We ran r2SCAN ΔSCF on r2SCAN+rVV10 geometries on a C atom (in a molecule with no bond to the surface; bonded to H and 2 C; one of 2 alike) of intact adsorbed Ni(acac)2 on low-cristobalite SiO$_2$ (101) facet terminated by single silanols at 4.9/nm² (θ = 0.61 nm⁻²) (remark: not checked against measurements) and found that its core-level C 1s binding-energy shift (relative to C bonded to H and 2 C in gaseous Ni(acac)2) is 0.50 eV, its initial-state part of the C 1s shift (relative to C bonded to H and 2 C in gaseous Ni(acac)2) is 1.00 eV and its final-state (screening) part of the C 1s shift (relative to C bonded to H and 2 C in gaseous Ni(acac)2) is -0.50 eV.

We ran RPBE//rev-vdW-DF2 on cyclo[C(CH$_2$CH)CHCHCHCH]_ads → cyclo[C(CH$_2$C)CHCHCHCH]_ads + H_ads at the iridium (100) surface and found that its activation barrier from the adsorbed reactant is 0.71 eV.

We ran HSE06 on the point defect Li$_{\mathrm{Al}}$ in InAl$_7$N$_8$ [Cm] (alloy with ordered site occupancy, 2a crystallographic site with 4 adjacent nitrogen atoms, 1.91 Å away on average) (remark: a lower state may be missing; a charge may not be stable; a further charge may be stable) and found that its highest stable charge is 4 e.

We ran LAK on r2SCAN geometries on a Ga atom (bonded to 4 O; 3.28 Å from the defect) at an O vacancy holding one H (charge +1; as H on metal; the missing O was bonded to 2 Ga and 1 Zn; nearest metals Ga at 1.7 Å, Zn at 2.2 Å, Ga at 2.2 Å, Zn at 2.8 Å and Ga at 3.2 Å) in amorphous In-Ga-Zn-O (In:Ga:Zn = 2:3:1) (remark: such values missed their lab check; a learned potential made the glass; includes a lasting rearrangement of the glass) and found that its quadrupole coupling C_Q of ⁷¹Ga is 19.8 MHz.

When atomic C adsorbed on Si-terminated tetragonal MoSi2(112) precovered with 9.7 CO per nm² (1.24 nm² cell) is calculated with rev-vdW-DF2 (remark: the surface itself rearranges; an adsorbed state may be short-lived; the layer has a lower arrangement that the search missed; may include a further rebuilding of the surface), the shortest bond from adsorbate C to surface Si is 1.80 Å.

When the point defect Au$_{\mathrm{i}}$ in arsenic(III) selenide (As$_2$Se$_3$) [C2/m] is calculated with DD-RSH-CAM (remark: a lower state may be missing; this method missed its lab check), the highest stable charge is 1 e and the lowest stable charge is -1 e.

When Ti-doped polar orthorhombic Hf$_{0.25}$Zr$_{0.75}$O$_2$ (Pca2₁) with Ti on 3.12% of cation sites (fully relaxed, single Zr$_{24}$Hf$_7$TiO$_{64}$ SQS) is calculated with LDA (remark: not checked against measurements), the lattice constant a is 5.200 Å, the lattice constant b is 4.997 Å and the lattice constant c is 5.015 Å.

We ran r2SCAN on NbSi2 [P6222] (C40 structure, in shear on (0001) along [01-10], other stresses relaxed) and found that its strain normal to the plane (at 19.7% shear strain) is 1.9 %, its strain normal to the plane (at 20.4% shear strain) is 2.0 %, its strain normal to the plane (at 21% shear strain) is 2.1 %, its strain normal to the plane (at 21.4% shear strain) is 2.0 %, its strain normal to the plane (at 21.9% shear strain) is 2.0 % and its strain normal to the plane (at 22.8% shear strain) is 1.9 %.